Computed values

HfZrS3Se in Pm, Cl dopant on a S site (site 3 of 3), on 1 of 12 sublattice sites; PBE+D3(BJ) (remark: doubtful); total magnetization of the cell 0.021 μ_B; maximum local spin moment 0.002 μ_B
ScCdAlO4 in R3m, neutral Cd on the Sc site, 28-atom supercell; DFT (PBE); total magnetization of the cell 1 μ_B; maximum local spin moment 0.150 μ_B
InGa3N4 in Amm2, neutral In monovacancy, 32-atom supercell under -0.5% (010) biaxial strain ({110} of the parent cubic lattice); HSE06@PBE; total magnetization of the cell 3 μ_B; maximum local spin moment 0.255 μ_B
LN-type ZnTiO3, Al dopant on a Zn site, on 1 of 8 sublattice sites; DFT (PBEsol); total magnetization of the cell 1 μ_B; maximum local spin moment 0.206 μ_B